Calculated properties

Task: estimate the r2SCAN result for an H atom (neighbours Ga at 2.20 Å (which has 3 O); nearest O at 2.68 and 2.76 Å; H at 0.771 Å) at an O vacancy holding two H (charge +1; as H2; the missing O was bonded to 3 Ga; nearest metals Ga at 1.9 Å, Ga at 2.4 Å, Ga at 2.8 Å, Ga at 3.0 Å and Ga at 3.2 Å) in amorphous In-Ga-Zn oxide (In:Ga:Zn = 1:4:1) (remark: a learned potential made the glass; this form is never the stable one in HSE06).
Answer: s-like net spin within the atom's PAW radius -0.011 electrons

Q: What does HSE06 on r2SCAN geometries give for an O atom (neighbours Ga at 1.81 Å (which has 3 O), Ga at 1.84 Å (4 O); 2.44 Å from the defect) at interstitial H (charge 0; as H on metal; nearest metals Ga at 1.7 Å, Ga at 2.7 Å, In at 2.9 Å, Ga at 3.0 Å and Ga at 3.1 Å) in a-InGaZnO (In:Ga:Zn = 1:2:1) (remark: a learned potential made the glass; this form is never the stable one in HSE06)?
A: The s-like net spin within the atom's PAW radius is 0.003 electrons and the p-electron spin moment of the atom within its PAW sphere is 0.226 electrons.

Q: What does r2SCAN give for an In atom (neighbours O at 2.03, 2.08, 2.11 and 2.21 Å; nearest metal Ga at 2.95 Å; 2.33 Å from the defect) at an O vacancy (charge +1; the missing O was bonded to 1 In and 2 Ga; nearest metals Ga at 2.2 Å, In at 2.3 Å, Ga at 2.9 Å, In at 2.9 Å and Zn at 3.6 Å) in amorphous InGaZnO4 (remark: a learned potential made the glass; this form is never the stable one in HSE06)?
A: The s-like net spin within the atom's PAW radius is 0.057 electrons, the p-electron spin moment of the atom within its PAW sphere is 0.053 electrons and the d-orbital spin population in the atom's PAW sphere is 0.017 electrons.

Q: What does LAK on r2SCAN geometries give for an O atom (neighbours Ga at 1.83 Å (which has 3 O), Zn at 1.93 Å (4 O), Zn at 1.96 Å (4 O); 2.92 Å from the defect) at an O vacancy (charge +1; the missing O was bonded to 1 Ga and 3 Zn; nearest metals Ga at 2.0 Å, Zn at 2.2 Å, Zn at 2.3 Å, Zn at 2.7 Å and Zn at 3.3 Å) in amorphous ternary oxide containing gallium and zinc in a mole ratio of 1 to 2 (remark: a learned potential made the glass; this form is never the stable one in HSE06)?
A: The s-like net spin within the atom's PAW radius is 0.007 electrons and the p-electron spin moment of the atom within its PAW sphere is 0.081 electrons.

Q: What does LAK on r2SCAN geometries give for an O atom (neighbours Ga at 1.82 Å (which has 3 O), In at 2.08 Å (5 O), In at 2.14 Å (6 O); 3.2 Å from the defect) at an O vacancy holding one H (charge 0; as H on metal; the missing O was bonded to 1 In, 1 Ga and 1 Zn; nearest metals Zn at 1.8 Å, Ga at 1.8 Å, In at 2.5 Å, Ga at 3.1 Å and Zn at 3.2 Å) in a-InGaZnO (In:Ga:Zn = 1:3:2) (remark: a learned potential made the glass; this form is never the stable one in HSE06)?
A: The s-like net spin within the atom's PAW radius is 0.005 electrons and the p-electron spin moment of the atom within its PAW sphere is 0.048 electrons.

Q: What does HSE06 on r2SCAN geometries give for a Ga atom (neighbours O at 1.81, 1.85 and 1.85 Å; nearest metal Ga at 3.06 Å; 1.88 Å from the defect) with the most spin in its sphere at an O vacancy (charge +1; the missing O was bonded to 2 Ga and 1 Zn; nearest metals Ga at 1.9 Å, Zn at 2.6 Å, Ga at 2.9 Å, Zn at 3.1 Å and Zn at 3.2 Å) in a-InGaZnO (In:Ga:Zn = 1:1:2) (remark: a learned potential made the glass; this form is never the stable one in HSE06)?
A: The s-like net spin within the atom's PAW radius is 0.109 electrons, the p-electron spin moment of the atom within its PAW sphere is 0.114 electrons and the d-orbital spin population in the atom's PAW sphere is 0.008 electrons.

Q: What does HSE06 on r2SCAN geometries give for a Ga atom (neighbours O at 1.81, 1.81 and 1.81 Å; nearest metal Ga at 2.73 Å; 1.76 Å from the defect) at an O vacancy (charge +1; the missing O was bonded to 2 Ga and 1 Zn; nearest metals Ga at 1.6 Å, Ga at 1.8 Å, Zn at 2.5 Å, Ga at 3.4 Å and Zn at 3.5 Å) in a-InGaZnO (In:Ga:Zn = 1:3:6) (remark: a learned potential made the glass; this form is never the stable one in HSE06)?
A: The s-like net spin within the atom's PAW radius is 0.031 electrons, the p-electron spin moment of the atom within its PAW sphere is 0.081 electrons and the d-orbital spin population in the atom's PAW sphere is 0.017 electrons.

Q: What does LAK on r2SCAN geometries give for a Zn atom (neighbours O at 1.90, 1.98 and 1.99 Å; H at 1.80 Å; nearest metal Zn at 2.70 Å; 1.8 Å from the defect) at an O vacancy holding one H (charge 0; as H on metal; the missing O was bonded to 1 In, 1 Ga and 1 Zn; nearest metals Zn at 2.0 Å, Ga at 2.2 Å, In at 2.2 Å, Ga at 3.0 Å and Zn at 3.5 Å) in a-InGaZnO (In:Ga:Zn = 2:1:1) (remark: a learned potential made the glass; the structure isn't a minimum in HSE06; it may ionize in a larger cell; this form is never the stable one in HSE06)?
A: The s-like net spin within the atom's PAW radius is 0.007 electrons, the p-electron spin moment of the atom within its PAW sphere is 0.013 electrons and the d-orbital spin population in the atom's PAW sphere is 0.005 electrons.

Task: estimate the LAK on r2SCAN geometries result for a Ga atom (neighbours O at 1.82, 1.88, 1.89 and 1.92 Å; nearest metal Ga at 3.15 Å; 4.19 Å from the defect) at an O vacancy (charge +1; the missing O was bonded to 3 Ga; nearest metals Ga at 1.8 Å, Ga at 1.8 Å, Ga at 2.8 Å, Ga at 3.1 Å and Ga at 3.6 Å) in am-Ga2O3 (remark: a learned potential made the glass; this form is never the stable one in HSE06).
Answer: s-like net spin within the atom's PAW radius 0.003 electrons, p-electron spin moment of the atom within its PAW sphere 0.003 electrons and d-orbital spin population in the atom's PAW sphere 0.001 electrons

Q: What does HSE06 on r2SCAN geometries give for an In atom (neighbours O at 2.11, 2.16, 2.19, 2.20, 2.26 and 2.37 Å; nearest metal Zn at 2.92 Å; 5.16 Å from the defect) at an O vacancy (charge +1; the missing O was bonded to 2 In and 2 Zn; nearest metals Zn at 1.9 Å, In at 2.0 Å, In at 2.1 Å, Zn at 2.3 Å and Zn at 3.1 Å) in amorphous ternary oxide containing indium and zinc in a mole ratio of 1 to 1 (remark: a learned potential made the glass; it may ionize in a larger cell; this form is never the stable one in HSE06)?
A: The s-like net spin within the atom's PAW radius is 0.003 electrons, the p-electron spin moment of the atom within its PAW sphere is 0.001 electrons and the d-orbital spin population in the atom's PAW sphere is 0.000 electrons.

Q: What does HSE06 on r2SCAN geometries give for an O atom (neighbours Ga at 1.82 Å (which has 4 O), Zn at 1.92 Å (4 O), Zn at 1.97 Å (4 O); 2.42 Å from the defect) at interstitial H (charge 0; as H on metal; nearest metals Zn at 1.8 Å, Zn at 1.9 Å, Zn at 2.2 Å, Zn at 2.6 Å and Zn at 2.8 Å) in amorphous ternary oxide containing gallium and zinc in a mole ratio of 1 to 1 (remark: a learned potential made the glass; the structure isn't a minimum in HSE06; this form is never the stable one in HSE06)?
A: The s-like net spin within the atom's PAW radius is 0.006 electrons and the p-electron spin moment of the atom within its PAW sphere is 0.096 electrons.

Task: estimate the LAK on r2SCAN geometries result for a Zn atom (neighbours O at 2.01, 2.02, 2.04, 2.10 and 2.21 Å; nearest metal Zn at 2.89 Å; 2.58 Å from the defect) at interstitial H (charge 0; as H on metal; nearest metals Zn at 1.7 Å, Zn at 2.2 Å, Zn at 2.6 Å, In at 2.6 Å and Zn at 2.6 Å) in amorphous In-Zn oxide (In:Zn = 1:5) (remark: a learned potential made the glass; this form is never the stable one in HSE06).
Answer: s-like net spin within the atom's PAW radius -0.002 electrons, p-electron spin moment of the atom within its PAW sphere -0.002 electrons and d-orbital spin population in the atom's PAW sphere 0.000 electrons

Q: What does LAK on r2SCAN geometries give for an In atom (neighbours O at 2.13, 2.20, 2.21, 2.26, 2.26 and 2.33 Å; nearest metal Zn at 3.10 Å; 4.94 Å from the defect) at an O vacancy (charge +1; the missing O was bonded to 3 In and 1 Zn; nearest metals Zn at 2.0 Å, In at 2.1 Å, In at 2.5 Å, In at 3.0 Å and Zn at 3.6 Å) in a-InGaZnO (In:Ga:Zn = 4:2:3) (remark: a learned potential made the glass; it may ionize in a larger cell; this form is never the stable one in HSE06)?
A: The s-like net spin within the atom's PAW radius is 0.006 electrons, the p-electron spin moment of the atom within its PAW sphere is 0.003 electrons and the d-orbital spin population in the atom's PAW sphere is 0.001 electrons.

Task: estimate the LAK on r2SCAN geometries result for an O atom (neighbours Zn at 1.87 Å (which has 2 O), Zn at 2.01 Å (4 O), Zn at 2.05 Å (4 O), Zn at 2.12 Å (4 O); 3.01 Å from the defect) at an O vacancy (charge +1; the missing O was bonded to 4 Zn; nearest metals Zn at 1.7 Å, Zn at 1.9 Å, Zn at 2.1 Å, Zn at 2.5 Å and Zn at 3.4 Å) in amorphous ternary oxide containing gallium and zinc in a mole ratio of 1 to 5 (remark: a learned potential made the glass; this form is never the stable one in HSE06).
Answer: s-like net spin within the atom's PAW radius 0.002 electrons and p-electron spin moment of the atom within its PAW sphere 0.050 electrons

Task: estimate the HSE06 on r2SCAN geometries result for an O atom (neighbours Ga at 1.87 Å (which has 3 O), Ga at 1.88 Å (5 O), Ga at 1.94 Å (5 O); 3.18 Å from the defect) at an O vacancy (charge +1; the missing O was bonded to 1 In and 3 Ga; nearest metals Ga at 1.9 Å, Ga at 2.2 Å, Ga at 2.3 Å, In at 2.5 Å and Ga at 3.4 Å) in amorphous ternary oxide containing indium and gallium in a mole ratio of 1 to 5 (remark: a learned potential made the glass; this form is never the stable one in HSE06).
Answer: s-like net spin within the atom's PAW radius 0.009 electrons and p-electron spin moment of the atom within its PAW sphere 0.037 electrons

Q: What does LAK on r2SCAN geometries give for a Ga atom (neighbours O at 1.88, 1.90, 1.94, 1.97 and 2.19 Å; nearest metal In at 3.12 Å; 3.05 Å from the defect) at an O vacancy holding two H (charge +1; as two H on metals; the missing O was bonded to 1 In and 2 Ga; nearest metals Ga at 1.8 Å, In at 2.4 Å, In at 3.1 Å, Ga at 3.3 Å and Ga at 3.4 Å) in amorphous ternary oxide containing indium and gallium in a mole ratio of 1 to 2 (remark: a learned potential made the glass; this form is never the stable one in HSE06)?
A: The s-like net spin within the atom's PAW radius is -0.002 electrons, the p-electron spin moment of the atom within its PAW sphere is -0.002 electrons and the d-orbital spin population in the atom's PAW sphere is 0.002 electrons.

Q: What does HSE06 on r2SCAN geometries give for an O atom (neighbours Ga at 1.89 Å (which has 4 O), Ga at 1.95 Å (4 O), Ga at 2.00 Å (5 O); 2.4 Å from the defect) at an O vacancy holding two H (charge +1; as H2; the missing O was bonded to 3 Ga; nearest metals Ga at 1.8 Å, Ga at 2.2 Å, Ga at 2.3 Å, Ga at 3.3 Å and In at 3.4 Å) in amorphous In-Ga oxide (In:Ga = 1:1) (remark: a learned potential made the glass; it may ionize in a larger cell; this form is never the stable one in HSE06)?
A: The s-like net spin within the atom's PAW radius is 0.006 electrons and the p-electron spin moment of the atom within its PAW sphere is 0.027 electrons.

Task: estimate the r2SCAN result for an In atom (neighbours O at 2.08, 2.09, 2.13, 2.14, 2.33 and 2.64 Å; nearest metal Ga at 3.02 Å; 4.97 Å from the defect) at an O vacancy (charge +1; the missing O was bonded to 1 In and 2 Zn; nearest metals Zn at 1.6 Å, In at 2.0 Å, Zn at 2.5 Å, Zn at 3.3 Å and Zn at 3.4 Å) in a-InGaZnO (In:Ga:Zn = 2:1:3) (remark: a learned potential made the glass; the structure isn't a minimum in HSE06; it may ionize in a larger cell; this form is never the stable one in HSE06).
Answer: s-like net spin within the atom's PAW radius 0.003 electrons, p-electron spin moment of the atom within its PAW sphere 0.001 electrons and d-orbital spin population in the atom's PAW sphere 0.001 electrons